{"compound": "gaseous PdCpH⁻", "system": "doublet, anion of: (cyclopentadienyl)hydridopalladium", "method": "ωB97X-D3(BJ)", "Hirshfeld charge on the Pd atom [e]": 0.24, "Hirshfeld charge on the cyclopentadienyl ligand [e]": -0.90, "Hirshfeld charge on the lone H on the central Pd [e]": -0.34, "Hirshfeld spin population on the Pd atom": 0.78, "Hirshfeld spin population on the cyclopentadienyl ligand": 0.14, "Hirshfeld spin population on the lone H on the central Pd": 0.09}